Calculated properties

compound & space group & system & functional & bond distance r_Cu–P (bond with the largest elongation, ε$_{tensile}$ = 8.8%) [angstrom] & bond distance r_Cu–P (bond with the largest elongation, ε$_{tensile}$ = 10%) [angstrom] \\
\hline
Cu & Fm-3m & ordered alloy with P on 1 of 16 Cu sites, neutral Cu15P cell of symmetry Im-3m, in tension along [110], other stresses relaxed & r2SCAN & 2.821 & 2.861 \\